First-principles data

| crystal | space group | case | theory | remark | result | measured |
|---|---|---|---|---|---|---|
| rhombohedral PdNiO$_{2}$ | #166 | -1% biaxial strain parallel to (0001) | MACE-MPA-0 (machine-learned potential) | - | E(ε) − E(0) 1.144 meV atom⁻¹; mean in-plane stress σ$_{∥}$ (positive = tensile) -1.582 GPa | - |
| Sc3RhGa2 | P4/mmm | - | DFT (LDA) | - | computed bandgap 0.00 eV | - |
| TlI | P21/m | - | AFQMC | - | crystal binding energy relative to isolated atoms 2.629 eV per atom | TlI (Cmcm): cohesive energy 2.1 eV per atom |
| rhombohedral ordered In$_{0.5}$Al$_{2.5}$N$_{2}$As | #146 | +2.4% biaxial strain parallel to (0001) | DFT (r2SCAN) | - | static dielectric constant ε$_{0}$ 13.1 | - |
| TaOI3 | C2/m | - | rVV10 | - | ΔE$_{f}$ -1.49 eV per atom | - |
| orthorhombic Sc$_{3}$NiCu$_{2}$ | #65 | +3% biaxial strain parallel to (001) | DFT-PBEsol | - | atomic volume 16.5 A^3/atom | - |
| monoclinic Rb$_{2}$AuCuSe$_{2}$ | #12 | - | rev-vdW-DF2 | - | Debye temperature derived from elastic moduli 111.2 K | - |
| Ag3P11 | Cm | - | TM | - | ΔE$_{f}$ 0.04 eV per atom | - |
| FeCo2PdN | P4/mmm | +3.38% shear strain between [110] and [001] | SCAN | - | electronic density of states near the Fermi level (within about 0.2 eV) 0.556 states/eV per atom; spin polarisation near the Fermi level -74.74 %; highest spin moment of any atom 3.027 μ_B | - |
| RhSn2 | I4/mcm | - | DFT (LDA) | doubtful | electronic density of states near the Fermi level (within about 0.4 eV) 0.422 states/eV per atom | - |
| monoclinic Cs$_{2}$ZrCl$_{4}$Br$_{2}$ | #12 | - | PET-OMAD-S (machine-learned potential) | - | atomic volume 31.7 A^3/atom | - |
| Ti2MoAu | Ama2 | - | PET-OMAD-S (machine-learned potential) | - | incompressibility 169 GPa | - |